triclinic BaBS3 (P1, no. 1) was studied in r2SCAN+rVV10, where its calculated smallest direct gap equals 1.90 eV.